* Ir2RuLa6Cl3 [C2/m, No. 12], Mössbauer hyperfine parameters of 193Ir: r²SCAN+rVV10 isomer shift (IS) at the Ir site relative to Ir metal 3.80 mm/s
* GaIrFeTa [F-43m, No. 216], Mössbauer hyperfine parameters of 193Ir: DFT-r2SCAN isomer shift (IS) at the Ir site relative to Ir metal 0.82 mm/s
* RhIrAl2 [P4/mmm], 193Ir Mössbauer spectrum: DFT-r2SCAN isomer shift (IS) at the Ir site relative to Ir metal -0.51 mm/s
* IrRh2Y3 [P4/mmm, No. 123], Mössbauer hyperfine parameters of 193Ir: DFT-r2SCAN isomer shift (IS) at the Ir site relative to Ir metal 1.52 mm/s